[r2SCAN+rVV10] GaEt3 adsorbed on fluorinated monoclinic HfO2(-111), with 18.3 F per nm², intact molecule, surface coverage 0.76 nm^-2 (remark: the surface is metastable, as it has a lower form): shortest bond from adsorbate Ga to surface F = 2.33 Å, largest change in Ga-C bond length on adsorption = 0.013 Å